{"formula": "NiFe5O8", "sg": "C2/m, No. 12", "xc": "r2SCAN+U", "magnetisation μ0M [T]": 0.47}
{"formula": "Ba3PdP", "sg": "P2_1/c, No. 14", "xc": "r2SCAN+rVV10", "magnetisation μ0M [T]": 0.050, "spin polarisation P(EF) [%]": 54}